BiPtCuS3 (P212121, No. 19), substitutional chlorine on the sulfur site (Cl(S)) (next to 1 Cu and 2 Pt), site fraction 1/24 / DFT-r2SCAN / ΔE_sub 0.82 eV